Computed values

Ba2ScNbO6 (Pmm2); DFT (PBE); direction-averaged hole mass mh (harmonic mean): 1.683 m0
KAuS (Cmcm); DFT (PBEsol); direction-averaged hole mass mh (harmonic mean): 0.826 m0
Ga4Se3S (P3m1), +1.2% shear strain between [11-20] and [0001]; r2SCAN+D3(BJ); direction-averaged hole mass mh (harmonic mean): 0.367 m0; ΔE vs. the undeformed cell: 0.082 meV atom⁻¹; tangential stress: 0.109 GPa
K5RbS6 (Amm2); r2SCAN meta-GGA; direction-averaged hole mass mh (harmonic mean): 2.135 m0
Sn3GeSi2N8 (Pm), +1% biaxial strain in the (100) plane; revPBE+D3(BJ) (remark: doubtful); direction-averaged hole mass mh (harmonic mean): 2.132 m0
CaSrHf2O6 (P4/mmm), at 3 GPa; DFT (PBE) (remark: doubtful); direction-averaged hole mass mh (harmonic mean): 1.268 m0
ScSbSeTe2 (P21/m), -4.5% biaxial strain in the (001) plane, other dimensions held; PBE+D3(BJ); direction-averaged hole mass mh (harmonic mean): 0.257 m0; ΔE vs. the undeformed cell: 39.97 meV atom⁻¹; mean in-plane normal stress in the tension-positive convention: -5.439 GPa
Sc2InAlN4 (P2/m), +1.8% shear strain between [100] and [010]; DFT (PBEsol) (remark: doubtful: the k-points may have missed a band edge, or a crossing of bands); direction-averaged hole mass mh (harmonic mean): 0.448 m0
TiSiS4 (P-4m2); DFT-LDA; direction-averaged hole mass mh (harmonic mean): 0.964 m0; Hill-averaged shear modulus GH: 17.85 GPa; E_Hill: 45.90 GPa; stiffness matrix element C11: 133.6 GPa; stiffness matrix element C12: 0.76 GPa
cesium selenide (P63/mmc); DFT (PBE) (remark: doubtful); direction-averaged hole mass mh (harmonic mean): 0.978 m0
Ge2Y2Te5 (P-3m1), -1% uniaxial strain along [1-100]; DFT-LDA; direction-averaged hole mass mh (harmonic mean): 0.325 m0; ΔE vs. the undeformed cell: 0.663 meV atom⁻¹; uniaxial normal stress (compression negative): -0.719 GPa
gamma-tungsten trioxide, +1.6% biaxial strain in the (001) plane, other dimensions held; DFT (PBE); direction-averaged hole mass mh (harmonic mean): 1.966 m0
Mg2CdZn3S6 (P3m1); DFT (PBEsol); direction-averaged hole mass mh (harmonic mean): 0.584 m0
Al5AsSb4 (R3m); WC; direction-averaged hole mass mh (harmonic mean): 0.180 m0
Ti3SiO8 (P2/m), -2.4% biaxial strain in the (001) plane; DFT (PBEsol); direction-averaged hole mass mh (harmonic mean): 3.685 m0; ΔE vs. the undeformed cell: 12.61 meV atom⁻¹; mean in-plane normal stress in the tension-positive convention: -8.472 GPa
Ga5AlN6 (Cm), +2.4% biaxial strain in the (010) plane, other dimensions held; DFT (PBEsol); direction-averaged hole mass mh (harmonic mean): 0.372 m0; ΔE vs. the undeformed cell: 17.67 meV atom⁻¹; mean in-plane normal stress in the tension-positive convention: 10.17 GPa